Computed values

orthorhombic Y2AgSe (space group Cmcm), (001) surface, 6.2 Å thick; LDA (remark: doubtful: it includes the strain energy of another functional's geometry); surface energy 1.34 J/m²
trigonal UCu2P2 (space group P-3m1), (11-20) surface, 7.7 Å thick; HSE06 (remark: doubtful: it includes the strain energy of another functional's geometry); surface energy 1.10 J/m²